DFT results

Calculations on AlBNP (P-6m2) with PBE+D3(BJ) yield a volume of 14.0 Å³ per atom. Calculations on Sc3C2F (P-3m1) with DFT (PBEsol) yield an elastic constant C33 of 182.2 GPa, an elastic constant C44 of 42.11 GPa, a Poisson's ratio (Hill average) of 0.267, a longitudinal speed of sound in a polycrystal of 7.314 km/s, a transverse speed of sound in a polycrystal of 4.125 km/s and an elastic Debye temperature of 582.6 K. With rev-vdW-DF2, we obtain for tetragonal MgPbO<sub>2</sub> (P4mm, no. 99) (at the lattice parameters of MgSnO<sub>2</sub>) a hole mass (harmonic mean over directions) of 1.092 m_e. With DFT (PBE), we obtain for rhombohedral GaAlO<sub>3</sub> (R32, no. 155) (5 GPa) a lattice constant a of 4.907 Å, a lattice constant c of 13.26 Å, a density of 5.216 g/cm³, a mean distance to the nearest neighbour of 1.900 Å, a shortest distance from Al to its first shell of neighbours of 1.874 Å and a longest distance from Al to its first shell of neighbours of 1.985 Å. With MACE-MPA-0 (machine-learned potential), we obtain for tetragonal IrNi<sub>3</sub>Si<sub>8</sub> (P4/mmm, no. 123) an elastic constant C44 of 53.98 GPa, a Poisson's ratio (Hill average) of 0.376, a longitudinal speed of sound in a polycrystal of 6.267 km/s, a transverse speed of sound in a polycrystal of 2.797 km/s and an elastic Debye temperature of 389.9 K. With PET-MAD-S 1.6 (machine-learned potential), we obtain for rhombohedral AuSbAsBr (R3m, no. 160) a formation energy of 0.02 eV per atom. Calculations on anatase (TiO<sub>2</sub>) ((100)-plane biaxial strain: -1.6%) with DFT (r2SCAN) yield a mean electron effective mass of 0.61 electron masses. When unstrained TiO2 (anatase, I41/amd) is measured, the electron mass is 1 m_e (approximate). With DFT (PBE), we obtain for CuAu-I AlGaAs<sub>2</sub> a theoretical band gap of 0.85 eV. Calculations on rhombohedral CoNiSi<sub>4</sub> (R-3m, no. 166) ((0001)-plane biaxial strain: +2%) with DFT (PBEsol) (remark: doubtful) yield a strain normal to the (0001) plane of -1.184 %. Calculations on hexagonal In<sub>2</sub>GaAlO<sub>6</sub> (P-6m2, no. 187) ((0001)-plane biaxial strain: -2.25%) with HSE06@PBE yield a theoretical smallest direct gap of 4.021 eV. With SevenNet-l3i5 (machine-learned potential), we obtain for rhombohedral PtAgCu<sub>2</sub> (R3m, no. 160) a lowest optical phonon at the zone centre (negative if imaginary) of 50.52 cm⁻¹. Calculations on hexagonal Ga<sub>2</sub>SbCl (P-6m2, no. 187) with r2SCAN+rVV10 yield a density of states within about 0.2 eV of the Fermi level of 0.227 states/eV per atom.